First-principles data

Within HSE06-D3(BJ)//r2SCAN+rVV10, the reaction Si-H* + MgCp2 → Si-Mg(C5H5)* + CpH (ligand exchange on a hydrogen-ended surface) on Si(111):H (one H per top-layer Si) (lateral cell size 1.15 nm²) (remark: not checked against measurements) is found to have an activation barrier (from the adsorbed state) of 1.48 eV, a transition-state energy (relative to the separated reactants) of 0.99 eV, a reverse barrier (from the adsorbed products) of 1.02 eV and an overall barrier (largest rise from any state to a later one, desorption included) of 1.48 eV.

The reaction C4H10O3P* + H* → BuPO3H2 at a full inhibitor layer of butylphosphonic acid (bound by BuPO3H2 + OH* → PC4H10O3* + H2O; 0.7 per nm²) on methylated amorphous SiO2 (a model of SiOCH), with 2.8 Si-CH3 and 1.4 OH per nm² (1.45 nm² cell) was studied in rev-vdW-DF2//r2SCAN+rVV10 (remark: r2SCAN+rVV10 missed its lab check on layers' densities and losses; a lower path may exist; one patch of a glass that a learned potential made; the products lie above the transition state; the saddle may be that of another motion; the slab may have a lower form), where its activation barrier equals 1.28 eV.